First-principles data

crystal & space group & theory & formation energy per atom [eV/atom] \\
\hline
Cu2CdGeTe3S & Cm, monoclinic & r²SCAN+rVV10 & -0.26 \\